Calculated properties

We ran rev-vdW-DF2 on the reaction Pt(CH3)2(CO)2* → Pt(CH3)(CO)2* + CH3* on Si-terminated PtSi(011) (axes b < a < c) precovered with 5.7 I per nm² (supercell area of 1.58 nm²) (remark: this method missed its lab check on clean surfaces' barriers; the surface itself rearranges; the layer rearranges into a higher form than its reference, and a lower one may exist) and found that its activation barrier from the adsorbed reactant is 1.72 eV and its energy of the transition state relative to the gas-phase reactant is 1.30 eV.
We ran rev-vdW-DF2 on atomic iodine on the (111) surface of rhodium precovered with 1.9 ethylcyclopentadienyl groups per square nanometer (supercell area of 1.57 nm²) (remark: this method missed its lab check on clean surfaces; the clean surface's cell may differ in width) and found that its change in adsorption energy from the clean surface (positive if weaker) is 0.10 eV.
We ran HSE06 (partly with r2SCAN force constants) + T-matrix and Boltzmann transport on substitutional boron on the hafnium site (B(Hf)) in monoclinic HfO2 (P2_1/c) (q = +3, B relaxed off-site to a vacancy–interstitial-like geometry, no electron–phonon scattering, defect density 1e20 cm⁻³, T = 300 K, relaxation time approximation) (remark: the same calculation in r2SCAN missed its lab check on dopants that give free carriers; the defect's scattering is probably a little low; the host's anharmonic force constants fit less well than usual) and found that its phonon frequency (below which 50% of the heat is carried) is 2.0 THz and its phonon mean free path (below which 50% of the heat is carried) is 32 nm.
When an O atom (bonded to 2 Ga and 1 Zn at 1.85 to 1.90 Å) in Ga-Zn-O in the amorphous phase (Ga:Zn at. ratio 1:2) (melt-quench model no. 4, without defects) is calculated with r2SCAN (remark: such values missed their lab check; a learned potential made the glass), the quadrupole coupling C_Q of ¹⁷O is 5.74 MHz and the field-gradient asymmetry η is 0.68.
We ran ωB97M-V//r2SCAN+rVV10 on the ligand transfer F* + Hhfac → hfac* + HF, which hands hfac to the added Ga atom (originally bonded to 6 F) on GaF3(01-12) with a single GaF3 unit added (2.01 nm² supercell) (remark: not checked against measurements) and found that its energy of the most strongly bound state found (relative to the separated reactants) is -1.75 eV.
When acac/Ir(100) (1.19 nm² cell, acac: acetylacetonate) is calculated with rev-vdW-DF2 (remark: not checked against measurements), the mean formation energy per adsorbate (0.8 per nm², against CH4(g), H2O(g) and H2(g)) is 3.57 eV, the mean formation energy per adsorbate (1.7 per nm², against CH4(g), H2O(g) and H2(g)) is 3.43 eV, the mean formation energy per adsorbate (2.5 per nm², against CH4(g), H2O(g) and H2(g)) is 3.92 eV, the mean formation energy per adsorbate (3.4 per nm², against CH4(g), H2O(g) and H2(g)) is 4.23 eV and the mean formation energy per adsorbate (5.0 per nm², against CH4(g), H2O(g) and H2(g)) is 5.12 eV.
When an N atom (in C2H6N; bonded to 2 C, and to Al of the surface) of reacted Ta(NMe2)5 (split into C8H24N4Ta (on Al and O) and C2H6N (on Al)) on clean α-Al2O3(0001) (surface coverage 0.73 nm⁻²) is calculated with PBEsol ΔSCF on r2SCAN+rVV10 geometries (remark: not checked against measurements; other products may be lower), the core-level N 1s binding-energy shift (relative to N bonded to 2 C and Ta in gaseous Ta(NMe2)5, a mean over 5 such atoms) is -0.83 eV.
We ran r2SCAN on As on O's site in monoclinic ZrO2 (P21/c) (on the O site with 3 Zr neighbours at a mean 2.09 Å, net spin 1 μB at charge +6 and 0 μB at charge +5, in a metastable form at charge +6) (remark: it has rearranged away from the named sites; one charge is never the lowest (negative U); an unsure charge correction; one charge would lose its carrier to a band; such energies were too low in their lab check) and found that its vertical emission energy if radiative (electron capture at charge +6) is 3.66 eV.
When a Zn atom (bonded to 4 O; 3.73 Å from the defect) at an O vacancy holding one H (charge -1; as H on metal; the missing O was bonded to 4 Zn; nearest metals Zn at 1.6 Å, Zn at 1.7 Å, Zn at 1.7 Å, Zn at 2.2 Å and Zn at 3.5 Å) in Ga-Zn-O in the amorphous phase (Ga:Zn at. ratio 1:5) is calculated with HSE06 on r2SCAN geometries (remark: such values missed their lab check; a learned potential made the glass; metals trap two of the electrons, and in HSE06 such forms are almost never as stable as charge +1), the quadrupole coupling C_Q of ⁶⁷Zn is 17.1 MHz.
When the band of the Ga-Cl stretch of Cl bonded to Ga (one mode per cell) at the reacting site after the step MoO2Cl2 → MoO2Cl* + Cl* on pristine GaAs(110) (1.4 nm² surface cell) is calculated with PBEsol (remark: the product may have lower forms), the harmonic wavenumber is 361 cm-1.
We ran RPBE ΔSCF on r2SCAN+rVV10 geometries on a Si atom (in C8H22N2Si; bonded to H and 2 N, and to 2 Ru of the surface) of reacted SiH2(NHtBu)2 (turned into C8H23N2Si (with H from the slab, on Ru)) on Ru(0001), with a full layer of H in fcc hollows (coverage 0.63 per nm²) (remark: its lab check passed, but had no case like this; other products may be lower) and found that its core-level Si 2p3/2 binding energy (from the Fermi level, calibrated to one measured line) is 101.20 eV.
When As on Si's site next to As on Si's site in diamond cubic Si (Fd-3m) (net spin 1 μB at charge +1 and 0 μB at charge 0) is calculated with HISS (remark: it has rearranged away from the named sites; the pair isn't bound at some charges; one vibration describes it poorly; such values missed their lab check), the Huang Rhys factor (charge +1, from the geometry of charge 0) is 52, the effective phonon energy (charge +1, along the +1/0 configuration coordinate) is 15 meV, the Huang Rhys factor (charge 0, from the geometry of charge +1) is 12, the effective phonon energy (charge 0, along the +1/0 configuration coordinate) is 12 meV, the emission width at 0 K (electron capture at charge +1) is 0.05 eV and the emission width at 0 K (hole capture at charge 0) is 0.17 eV.
When the metal with the most spin at an O vacancy holding one H (charge 0; with one electron trapped on metals) in amorphous mixed oxide of indium, gallium and zinc in the atomic proportions 2:1:2 is calculated with LAK on r2SCAN geometries (remark: not checked against measurements; a learned potential made the glass; the isotropic part lacks core polarization; such forms are almost never the stable ones; most sites may ionize in a larger cell), the isotropic ⁶⁹Ga hyperfine coupling (mean over 4 sites where that is Ga) is 2819 MHz, the isotropic ⁶⁹Ga hyperfine coupling (lowest of 4 sites where that is Ga) is 1506 MHz, the isotropic ⁶⁹Ga hyperfine coupling (highest of 4 sites where that is Ga) is 3882 MHz and the scatter (1σ) of the isotropic ⁶⁹Ga hyperfine coupling (over 4 sites where that is Ga) is 1012 MHz.
We ran r2SCAN on Au on Pd's site in Pd2Si (P-62m) (the lowest of the inequivalent sites) and found that its Bader charge of Au is -0.34 e, its magnetic moment of Au is 0 μB, its relaxation volume is 3.0 Å³, its shortest Au-Si distance is 2.63 Å and its shortest Au-Pd distance is 2.79 Å.
We ran PBEsol on rescaled r2SCAN geometries on cleavage fracture on a (100) plane decorated with Mo_Ti substitutional defects in cubic TiN (Fm-3m) (1 Mo per 4 primitive 2D cells (2.79 nm⁻²), neutral cell, cleavage plane between layers 2.12 Å apart, both faces expose Ti and N) (remark: not checked against measurements) and found that its change in the rigid work of separation per Mo atom (from the pure crystal's) is 0.18 eV, its peak traction (in rigid separation, estimated at r2SCAN's peak opening) is 35.1 GPa and its relative change in the peak traction (from the pure crystal's, estimated at r2SCAN's peak opening) is 4.7 %.
We ran rev-vdW-DF2 on WO2Cl2 adsorbed on Si-terminated tetragonal WSi2(112) precovered with 8.0 Cl per nm² (1.24 nm² cell) (remark: the surface itself rearranges; the layer rearranges into a higher form than its reference, and a lower one may exist; an adsorbed state may be short-lived; the layer has a lower arrangement that the search missed; may include a further rebuilding of the surface) and found that its shortest bond from adsorbate W to surface Si is 2.54 Å, its shortest bond from adsorbate W to surface W is 2.94 Å, its shortest bond from adsorbate Cl to surface Si is 2.16 Å, its shortest bond from adsorbate O to surface Si is 1.70 Å, its shortest bond from adsorbate O to surface W is 2.17 Å and its longest W-Cl bond length within the adsorbate is 2.60 Å.